Simulation summary

bare C54-TiSi2(001), etch step XeF2(g) → 2 F (each on 1 Ti) + Xe (on 1 Ti) (XeF2 breaking its Xe-F bond), surface area of 1.57 nm² per cell by r²SCAN+rVV10 (remark: not checked against measurements; no saddle was found; the surface is metastable, as it has a lower form) -> activation barrier (from the start of the path) 0.00 eV
addition reaction WO₂Cl₂ + SiH₄ → W(SiH₃O)(OH)Cl₂ in the gas phase by transition-state theory with Eckart tunneling on r²SCAN-D4//ωB97X-D3(BJ) (remark: not checked against measurements; needs a change of spin, so may be far slower; may be far slower at low pressure; a path in another spin may be far faster; strong spin-orbit coupling is left out) -> log10 of the rate constant in cm³ molecule⁻¹ s⁻¹ (100 °C, singlet path, high-pressure limit) -39.9, log10 of the rate constant in cm³ molecule⁻¹ s⁻¹ (200 °C, singlet path, high-pressure limit) -34.4, log10 of the rate constant in cm³ molecule⁻¹ s⁻¹ (300 °C, singlet path, high-pressure limit) -30.8, log10 of the rate constant in cm³ molecule⁻¹ s⁻¹ (400 °C, singlet path, high-pressure limit) -28.1
MoH(EtCp) adsorbed on Mo(110) by rev-vdW-DF2 -> shortest bond from adsorbate Mo to surface Mo 2.41 Å, shortest bond from adsorbate C to surface Mo 2.14 Å, shortest bond from adsorbate H to surface Mo 1.88 Å, longest C-C bond length within the adsorbate 1.52 Å, Mo-C bond length within the adsorbate 2.46 Å, Mo-H bond length within the adsorbate 1.89 Å
F-terminated amorphous Al₂O₃ (7.2 F nm⁻²), O atom (bonded to H and C; donating an H bond to F) of intact adsorbed acetylacetone (enol), adsorbate coverage of 0.90 per nm² by PBEsol ΔSCF on r²SCAN+rVV10 geometries (remark: not checked against measurements; one small patch, and a learned potential made the glass; the surface is metastable, as it has a lower form) -> core-level O 1s binding-energy shift (relative to O bonded to H and C in gaseous Hacac) 1.05 eV
adlayer of hfac on Ir(211), 1.82 nm² cell, hfac: hexafluoroacetylacetonate by RPBE//rev-vdW-DF2 (remark: not checked against measurements) -> mean formation energy per adsorbate (0.5 per nm², against H2O(g), CH4(g), HF(g) and H2(g)) 10.65 eV, mean formation energy per adsorbate (1.1 per nm², against H2O(g), CH4(g), HF(g) and H2(g)) 10.67 eV, mean formation energy per adsorbate (1.6 per nm², against H2O(g), CH4(g), HF(g) and H2(g)) 10.92 eV, mean formation energy per adsorbate (2.2 per nm², against H2O(g), CH4(g), HF(g) and H2(g)) 11.17 eV, mean formation energy per adsorbate (2.7 per nm², against H2O(g), CH4(g), HF(g) and H2(g)) 11.61 eV
polar orthorhombic ZrO₂ (space group Pca2_1) with 3.12% of the cations replaced by Ta and 1.56% of the anions replaced by N, stress-free, one Zr₃₁TaO₆₃N SQS, monodomain, 1 = long axis, 3 = polarization direction with fluorite as the nonpolar reference by HSE06 (remark: not checked against measurements) -> piezoelectric constant d33 -1.5 pm/V, piezoelectric constant d31 -4.9 pm/V, piezoelectric constant d32 -2.5 pm/V, piezoelectric constant d15 -4.4 pm/V, piezoelectric constant d24 7.4 pm/V, piezoelectric constant d33,f of a clamped film (along c) -3.51 pm/V
zinc-blende GeSi (F-43m), Sb on Ge's site, ordered model, charge +1, no free-carrier scattering, 1e20 defects/cm³ by PBEsol (partly with r²SCAN force constants) + T-matrix and Boltzmann transport (remark: the same calculation in r2SCAN missed its lab check on dopants that give free carriers; the real, disordered material conducts heat much less well) -> reduction of the lattice thermal conductivity at 300 K 38 %, added thermal resistivity at 300 K 5.5 m K/kW
amorphous 3:1:1 indium-gallium-zinc oxide, O atom (bonded to 2 In and 1 Ga at 1.82 to 2.13 Å), melt-quench model no. 4, without defects by r2SCAN (remark: such values missed their lab check; a learned potential made the glass) -> quadrupole coupling C_Q of ¹⁷O 5.16 MHz, field-gradient asymmetry η 0.31
the reaction NH* + O* → OH* + N* on Si-terminated NbSi2(10-12) by optB88-vdW//rev-vdW-DF2 (remark: not checked against measurements; the surface itself rearranges) -> reaction energy (each species adsorbed separately) 0.92 eV
OH-terminated amorphous HfO₂ (6.7 OH nm⁻²), reaction [C2H5O]* + Hf(OtBu)4 → OtBu* + [C2H5O]Hf(OtBu)3 (Hf(OtBu)4 = tetrakis(tert-butoxo)hafnium) at a full inhibitor layer of ethanol (bound by EtOH + OH* → C2H5O* + H2O; 5.9 per nm²), A = 1.19 nm² per cell by optB88-vdW//r²SCAN+rVV10 (remark: not checked against measurements; in the adsorbed product the ligand only bridges to the surface; one patch of a glass that a learned potential made) -> reaction energy (from the separated reactants to the adsorbed products) 1.12 eV
bare Ru(0001), (benzene)(1,3-cyclohexadiene)ruthenium adsorbed on a full inhibitor layer of acetylacetone (enol) (bound by Hacac → C5H7O2* + ½ H2; 2.5 per nm²), less one molecule per cell,, 1.57 nm² cell by transition-state theory on rev-vdW-DF2//r²SCAN+rVV10 (remark: not checked against measurements; with estimated vibrations) -> Arrhenius activation energy of molecular desorption (250 °C) 0.65 eV, log10 of the rate constant of molecular desorption in s⁻¹ (150 °C) 10.1, log10 of the rate constant of molecular desorption in s⁻¹ (250 °C) 11.6, log10 of the rate constant of molecular desorption in s⁻¹ (350 °C) 12.6
amorphous InGaZnO₄ quenched at 270 K/ps, O atom (neighbours In at 2.02 Å (which has 5 O), In at 2.16 Å (5 O), In at 2.25 Å (5 O); 2.64 Å from the defect) at an O vacancy (charge +1; the missing O was bonded to 3 In and 1 Ga; nearest metals In at 2.1 Å, In at 2.3 Å, Ga at 2.7 Å, In at 2.8 Å and In at 3.6 Å) by r2SCAN (remark: a learned potential made the glass; it may ionize in a larger cell; this form is never the stable one in HSE06) -> net s spin on the atom (in its PAW sphere) 0.010 electrons, net p spin on the atom (in its PAW sphere) 0.055 electrons
2H-WSe2 (P63/mmc), O on Se's site next to a vacancy of Se, 2H polytype, at the measured lattice, charge 0 by r2SCAN -> Bader charge of W (mean over 3 atoms 1.7 Å from the defect's centre) 1.11 e, Bader charge of Se (mean over 6 atoms 3.5 Å from the defect's centre) -0.56 e, Bader charge of Se (mean over 6 atoms 3.7 Å from the defect's centre) -0.53 e
Ga₂O₃ with an amorphous structure, O atom (bonded to 3 Ga; 3.89 Å from the defect) at an O vacancy (charge 0; the missing O was bonded to 2 Ga; nearest metals Ga at 1.3 Å, Ga at 1.6 Å, Ga at 3.0 Å, Ga at 3.5 Å and Ga at 3.7 Å) by HSE06 on r²SCAN geometries (remark: such values missed their lab check; a learned potential made the glass; includes a lasting rearrangement of the glass) -> quadrupole coupling C_Q of ¹⁷O 5.36 MHz
amorphous 2:1:1 indium-gallium-zinc oxide, In atom (bonded to 6 O; 2.56 Å from the defect) at an O vacancy (charge +2; the missing O was bonded to 3 In and 1 Zn; nearest metals In at 2.2 Å, In at 2.6 Å, Zn at 2.7 Å, In at 2.7 Å and In at 3.3 Å) by r2SCAN (remark: such values missed their lab check, which had only other elements; a learned potential made the glass; includes a lasting rearrangement of the glass) -> quadrupole coupling C_Q of ¹¹⁵In 257 MHz, field-gradient asymmetry η 0.75
dimerized Si(100) (2×1) with one Si-H bond on every dimer atom vs. a-SiO₂ with [OH] = 4.1 nm⁻², initial uptake of GeCl4 with no inhibitor, precursor gas at 10 Pa by transition-state theory on r²SCAN+rVV10 (no better than guessing on published processes) (remark: this method missed its lab check on sticking probabilities; first steps on ideal surfaces, not a film's selectivity; one patch of a glass that a learned potential made; the limits are for a further step that takes 1 s or no time; the reference surface relaxed to a lower form; the slab has a lower form; this approach missed its lab check on selectivity; uptake on SiO2 may be too high) -> lower limit of log10 of the uptake rate on H-terminated Si over that on SiO2 (400 °C) -5.6, upper limit of log10 of the uptake rate on H-terminated Si over that on SiO2 (400 °C) -4.5
the aqueous reaction CH3C(O)OOH + SiH2(OH)(SiH2SiH3) → CH3COOH + SiH2(OH)(OSiH2SiH3), undissociated molecules at 1 mol/L in pure water, no explicit solvent by ωB97M-V/C-PCM//B3LYP-D4 (remark: checked against only a few measurements) -> Gibbs energy of reaction at 25 °C -527.2 kJ/mol
gas-phase reaction [Ti(NHMe)4]2 → 2 Ti(NHMe)4 by PBE0-D3(BJ) (remark: not checked against measurements) -> dissociation enthalpy at 298 K 104.2 kJ/mol, reaction entropy at 298 K and 1 bar 273 J/(mol K)
process TeCl₃(g) + e⁻ → TeCl₂(g) + Cl⁺(g) + 2e⁻ by ωB97M-V//ωB97X-D3(BJ) (remark: not checked against measurements) -> thermochemical threshold energy at 0 K 14.52 eV
In₂O₃ with an amorphous structure, O atom (bonded to 3 In at 2.04 to 2.21 Å), melt-quench model no. 4, without defects by r2SCAN (remark: such values missed their lab check; a learned potential made the glass) -> quadrupole coupling C_Q of ¹⁷O -4.31 MHz, field-gradient asymmetry η 0.79
single Cu atom adsorbed on Cu(111) by PBEsol (remark: the same calculation in r2SCAN+rVV10 missed its lab check on metal adatoms) -> adsorption energy from the free atom (negative if bound) -3.116 eV
V_O defect in the vicinity of the interface between HfO₂/SiO₂ and Si₀.₇₅Ge₀.₂₅(001) coherently strained to Si, 0.1 Å into the amorphous SiO2 from interface 1, the upper (001) face of Si0.75Ge0.25 against SiO2, at a site bonded to 2 Si by HSE06 (remark: one site in one model; shallow levels aren't counted) -> stable charge across the gap of Si0.75Ge0.25 0.00 e
amorphous ternary oxide containing indium and gallium in a mole ratio of 1 to 5, O atom (bonded to 1 In and 2 Ga; 1.68 Å from the defect) at an O vacancy (charge +2; the missing O was bonded to 1 In and 3 Ga; nearest metals In at 2.0 Å, Ga at 2.2 Å, Ga at 2.4 Å, Ga at 2.8 Å and Ga at 3.3 Å) by r2SCAN (remark: not checked against measurements; a learned potential made the glass; includes a lasting rearrangement of the glass; without the cell's charged background, about 0.2 eV higher per unit of positive charge; with the core hole its sign may differ) -> initial-state O 1s binding-energy shift (relative to its element's mean in the defect-free film) 0.42 eV, initial-state O 1s binding-energy shift (relative to the same atom without the defect) 0.46 eV
amorphous 5:1:6 indium-gallium-zinc oxide, O atom (bonded to 3 In and 1 Zn; 3.63 Å from the defect) at interstitial H (charge +1; as a hydroxyl; nearest metals Zn at 2.5 Å, In at 2.5 Å, Ga at 2.6 Å, Zn at 2.7 Å and Zn at 3.0 Å) by r2SCAN (remark: such values missed their lab check; a learned potential made the glass; includes a lasting rearrangement of the glass) -> quadrupole coupling C_Q of ¹⁷O -0.80 MHz, field-gradient asymmetry η 0.75